First-principles data

r²SCAN+D3(BJ)-ATM predicts that In₂Si₂S₃O₃ (P1) has a calculated band gap of 2.01 eV.
PBEsol0 gives zinc-blende indium(III) nitride a calculated band gap of 1.03 eV. Experiment gives it a band gap of 0.61 eV (zincblende, direct).
r2SCAN gives GaPV₂O₈ (C2/m) (remark: doubtful: the gap is so narrow that the bands may be crossed or inverted) a calculated band gap of 0.14 eV.
HISS predicts that bromine (Fmmm) (P = 2 GPa) has a calculated band gap of 0.81 eV.
HSE06 predicts that RhCu₂Ga (P4/mmm) has a calculated band gap of 0.00 eV.
r²SCAN+rVV10 predicts that HfNi (P4/nmm) has a calculated band gap of 0.00 eV.
DD-r²SCANH gives ZnY2O4 (Fd-3m) a calculated band gap of 5.47 eV.
PBE0 predicts that K₂Ba₂BiSb (P4̄m2) has a calculated band gap of 2.07 eV.
TPSS gives FeIr₅ (Cmmm) (uniaxial strain ε = -1.2% along [100]) a calculated band gap of 0.00 eV.
r²SCAN+D3(BJ) predicts that ordered Au₄Sn₀.₅Si₀.₅ (P4̄2m) has a calculated band gap of 0.00 eV.
evGW0@PBEsol gives SrPdF6 (R-3) a calculated band gap of 6.48 eV.
optB88-vdW predicts that gray tin (tin) (+4.5% [110]/[001] shear strain) has a calculated band gap of 0.00 eV. Measurements on unstrained Sn (α, Fd-3m) find a band gap of 0.0 eV (300 K).
HSE06 gives TiRuRhMg (F4̄3m) (at the lattice parameters of TiRuRhIn) a calculated band gap of 0.00 eV.
GW (G0W0 from PBEsol) predicts that beta-cristobalite silicon dioxide (I4̄2d) has a calculated band gap of 8.85 eV. Experimentally, SiO2 (phase not stated) has a band gap of 9.0 eV (300 K).
HSE12s+SOC gives SrAuLiSi₂ (I4̄m2) a calculated band gap of 0.00 eV.
HSE06 predicts that InScAlN₃ (C2/m) has a calculated band gap of 3.22 eV.